DFT results

DFT-PBEsol predicts that Li2AlPt3Pd6 intermetallic in C2/m has a ΔH_f of -0.41 eV atom⁻¹.

DFT (LDA) predicts that ordered CsHgBrI0.5Cl1.5 in Pm (remark: doubtful: it includes the strain energy of another functional's geometry) has a ΔH_f of -1.28 eV atom⁻¹.

N12 predicts that CaCuPd3Zn2 intermetallic in Fmm2 has a ΔH_f of -0.43 eV atom⁻¹.

r²SCAN+D3(BJ) gives ordered GaSe0.75S0.25 in Pmc21 a ΔH_f of -0.72 eV atom⁻¹.

PET-OMAD-S+D3(BJ) (machine-learned potential) predicts that ordered Hf0.8Ti0.2S0.2Se1.8 in Cm has a ΔH_f of -1.30 eV atom⁻¹.

MS2 predicts that Cd2ZnPbSSe3 in Pm (remark: doubtful: it includes the strain energy of another functional's geometry) has a ΔH_f of -0.50 eV atom⁻¹.

DFT (r2SCAN) gives the barium silver arsenide BaAg4As2 in P42/mnm a ΔH_f of -0.41 eV atom⁻¹.

DFT-PBEsol gives AgCuNiSn intermetallic in P21/m a ΔH_f of -0.03 eV atom⁻¹.

OFR2 gives TaTiW4Re8 intermetallic in Amm2 (remark: doubtful: it includes the strain energy of another functional's geometry) a ΔH_f of 0.01 eV atom⁻¹.

r²SCAN+rVV10 predicts that Ge2BiSb3Te8 in Pm has a ΔH_f of -0.12 eV atom⁻¹.

DFT-PBEsol predicts that Sc4FeBi intermetallic in C2/c has a ΔH_f of -0.39 eV atom⁻¹.

WC predicts that the hafnium zirconium titanium nitride Hf4Zr2TiN7 in R3m (remark: doubtful: it includes the strain energy of another functional's geometry) has a ΔH_f of -2.15 eV atom⁻¹.

DFT-PBEsol gives Ga4B2As3Sb3 in P3m1 a ΔH_f of 0.19 eV atom⁻¹.

SevenNet-l3i5+D3(BJ) (machine-learned potential) predicts that In5Ga2PSb6 in R3m has a ΔH_f of -0.05 eV atom⁻¹.

DFT-PBEsol predicts that PbCs2BrI3 in Immm has a ΔH_f of -1.40 eV atom⁻¹.

SevenNet-0 (machine-learned potential) predicts that Sc3FeAg2 intermetallic in Cmmm has a ΔH_f of -0.27 eV atom⁻¹.

r²SCAN+rVV10 predicts that ordered Mg0.5Zn0.5SiO3 in C2/c has a ΔH_f of -2.82 eV atom⁻¹.

r²SCAN+D3(BJ) predicts that Sr4As3PF4 in Cm has a ΔH_f of -2.60 eV atom⁻¹.

DFT-PBEsol predicts that the yttrium platinum palladium boride Y2Pt2Pd4B in I4/mmm has a ΔH_f of -0.93 eV atom⁻¹.

In experiments on AgSbS2 (phase not stated), the formation enthalpy is -0.267 eV/atom (298 K, EMF). DFT (r2SCAN) gives AgSbS2 in P4mm a ΔH_f of -0.21 eV atom⁻¹.

optB86b-vdW gives Ti2TaFe intermetallic in P4/mmm (remark: doubtful: it includes the strain energy of another functional's geometry) a ΔH_f of -0.20 eV atom⁻¹.

DFT (LDA) gives Co3Ni3In2 intermetallic in Fmmm (remark: doubtful: it includes the strain energy of another functional's geometry) a ΔH_f of 0.08 eV atom⁻¹.

rev-vdW-DF2 gives the tin zinc sulfide SnZn3S4 in P-43m a ΔH_f of -0.64 eV atom⁻¹.

DFT-PBEsol gives TiPtCu2 intermetallic in P21/m a ΔH_f of -0.45 eV atom⁻¹.